{"compound": "CuAl6Ge2", "space_group": "P-62m", "system": "(10-10) surface plane", "method": "r²SCAN", "WF [eV]": 4.38}
{"compound": "CsYZnTe3", "space_group": "Cmcm", "system": "temperature: 300", "method": "HSE", "c-axis lattice thermal conductivity at 300 K from the Boltzmann transport equation with HSE06 [W/m-K]": 0.80}
{"compound": "Ba4Zn4Sn19", "space_group": "I-43m", "method": "r²SCAN", "E_f [eV/atom]": -0.33}
{"compound": "BaZrTe3", "space_group": "Pnma", "system": "temperature: 600, bands: hse06, carriers: electrons, doping: 19", "method": "strained cells' levels (r2SCAN, without spin-orbit coupling)", "electron DP constant [eV]": 1.5}
{"compound": "Nd2Zr3O9", "space_group": "P-1", "method": "r2SCAN, of the electrons alone, at long wavelengths", "linear birefringence": 0.040, "refractive index n": 2.161}
{"compound": "V2Mn3Fe4Si3", "space_group": "Imm2", "system": "double counting: fixed, bands: r2scan, kelvin: 600", "method": "r2SCAN+DMFT at 600 K with a fixed double counting", "relative resistivity variation (assumed scattering rate 1/τ → 0.1/τ) [%]": 13, "DMFT power factor in the paramagnetic state at 600 K [μW/(cm K²)]": 8.9, "electronic thermal conductivity κ_e in the paramagnetic state at 600 K from DMFT [W/m-K]": 2.3}
{"compound": "Mg2AlSiB4", "space_group": "P-6m2", "method": "r²SCAN", "calculated band gap [eV]": 0.00}
{"compound": "LaGd4Y3O8Te2F4", "space_group": "P4mm", "method": "HSE", "E_f [eV/atom]": -3.58}
{"compound": "CaVO(AsO4)", "space_group": "P2_1", "method": "r²SCAN", "shear modulus [GPa]": 54, "elastic modulus [GPa]": 133}
{"compound": "CuBe2BS4", "space_group": "I-4", "system": "temperature: 300", "method": "Boltzmann equation in r2SCAN", "r²SCAN-calculated mean κ_ph at 300 K [W/m-K]": 22.0, "r2SCAN BTE phonon thermal conductivity κ_ph in the direction of poorest heat conduction at 300 K [W/m-K]": 20.34, "κ_L,max/κ_L,min at 300 K (r2SCAN, BTE)": 1.12, "mean relative phonon linewidth at 300 K (BTE, r2SCAN) [%]": 0.73, "Wigner coherence term as a fraction of the total lattice thermal conductivity at 300 K (r2SCAN, Boltzmann transport) [%]": 0.61}
{"compound": "LiPa2Ru4Sn", "space_group": "P4/mmm", "method": "r²SCAN", "volume [A^3/atom]": 17.6}
{"compound": "Li4SiSb3", "space_group": "Im-3m", "method": "r²SCAN", "mass per unit volume [g/cm^3]": 4.47, "decomposition energy ΔE_d (compound minus competing phases) [meV/atom]": 268, "cohesive energy [eV/atom]": 2.56, "density of states at the Fermi level [per eV per atom]": 0.31}